Calculated properties

Task: estimate the r²SCAN+rVV10 result for the band of the C-H stretch of CH3 bonded to N (the lower in wavenumber of 2 such; 3 modes per cell) at the reacting site after the step N-H* + Hf(NMe2)4 → N-Hf(NMe2)3* + HNMe2 on β-Si3N4(10-10) (NH2: 4.5 nm⁻², NH: 4.5 nm⁻²) (in-plane cell area of 1.3 nm²) (remark: not checked against measurements; the product may have lower forms).
Answer: infrared intensity (per cell, field normal to the surface) 15 km/mol

Q: What does rev-vdW-DF2 give for the band of the rock of CH3 bonded to In (the lower in wavenumber of 2 such; 2 modes per cell) at the reacting site after the step O-H* + InMe3 → O-InMe2* + CH4 on hydroxylated m-HfO2(-111) with 2.3 terminal and 2.3 bridging OH groups per nm² (in-plane cell area of 1.3 nm²) (remark: not checked against measurements; the product may have lower forms)?
A: The infrared intensity (per cell, field normal to the surface) is 0.1 km/mol.

Q: What does PBEsol give for the band of the Si-O stretch of O bonded to Hf and Si (mixed with the Si-O stretch of OH bonded to Si; antisymmetric Hf-O stretch of O bonded to Hf and Si; the lower in wavenumber of 2 such; one mode per cell) at the reacting site after the step O-H* + O-HfCl3* → (O)2HfCl2* + HCl (earlier: HfCl4 binds at O-H and loses Cl as HCl) on amorphous SiO2 slab bearing 4.1 OH per square nanometer of surface (in-plane cell area of 1.5 nm²) (remark: not checked against measurements; one small patch, and a learned potential made the glass; the product may have lower forms)?
A: The infrared intensity (per cell, field normal to the surface) is 3.8 km/mol.

Task: estimate the rev-vdW-DF2 result for the band of the symmetric Si-O stretch of O bonded to C and Si (the lower in wavenumber of 2 such; one mode per cell) at the reacting site after the step O-H* + SiPh(OMe)3 → O-SiPh(OMe)2* + MeOH on hydroxylated α-Al2O3(0001), with 15.3 bridging OH per nm² (1.4 nm² cell) (remark: not checked against measurements; the product may have lower forms).
Answer: infrared intensity (per cell, field normal to the surface) 0.7 km/mol